{"formula": "orthorhombic intermetallic Ce4Pt3Au", "sg": "Pmm2, no. 25", "case": "in the La4Pt3Au lattice", "xc": "LDA", "average DOS within approximately ±0.2 eV of the Fermi level [states/eV per atom]": 4.238, "spin polarization near E_F [%]": 66.15, "highest spin magnetic moment among all atomic sites [μB]": 0.600}
{"formula": "monoclinic CoLa2SiGe", "sg": "Cm, no. 8", "xc": "PET-OMat-S (machine-learned potential)", "mean atomic volume [Å^3/atom]": 22.8}
{"formula": "trigonal ordered Rb0.5Na0.5PbP", "sg": "P3m1, no. 156", "xc": "PBEsol", "remark": "doubtful", "static dielectric constant ε_0": 15.3}
{"formula": "TiCo2PtAl2", "sg": "Amm2", "xc": "PBEsol", "mean atomic volume [Å^3/atom]": 12.8}
{"formula": "trigonal cesium silver platinum fluoride (CsAgPtF6)", "sg": "P312, no. 149", "xc": "r²SCAN", "mean atomic volume [Å^3/atom]": 21.1}
{"formula": "tetragonal O", "sg": "P4_12_12, no. 92", "xc": "rVV10", "net magnetic moment μ [μB/atom]": 1.00}
{"formula": "delafossite AgScO2", "sg": "R-3m, no. 166", "xc": "PBEsol", "G_VRH [GPa]": 39.45, "E_VRH [GPa]": 108.0, "c11 [GPa]": 210.2, "c12 [GPa]": 69.31, "c13 [GPa]": 90.98}
{"formula": "Ag2CdSnSe4", "sg": "Fmm2", "xc": "SCAN+rVV10", "theoretical band gap [eV]": 0.00}
{"formula": "trigonal Sb2AlNAs2", "sg": "P-3m1, no. 164", "xc": "PET-OMAD-S (machine-learned potential)", "E_form [eV/atom]": 0.26}
{"formula": "trigonal intermetallic Hf2PdNi3Al2", "sg": "P3m1, no. 156", "xc": "MACE-MPA-0 (machine-learned potential)", "c44 [GPa]": 59.37, "Poisson's ratio from the Hill-averaged bulk and shear moduli": 0.317, "polycrystalline P-wave velocity [km s⁻¹]": 5.090, "transverse elastic wave velocity in the polycrystal [km s⁻¹]": 2.636, "Debye temperature from elastic wave velocities [K]": 355.1}
{"formula": "tetragonal intermetallic Ta4CrFe3", "sg": "I4/mmm, no. 139", "case": "I4/mmm ordering, 42% unlike pairs", "xc": "r²SCAN", "average DOS within approximately ±0.4 eV of the Fermi level [states/eV per atom]": 0.692, "spin polarization near E_F [%]": 43.85, "highest spin magnetic moment among all atomic sites [μB]": 1.523}
{"formula": "rhombohedral Rb3SbF6", "sg": "R3, no. 146", "xc": "PBEsol", "mean atomic volume [Å^3/atom]": 20.7}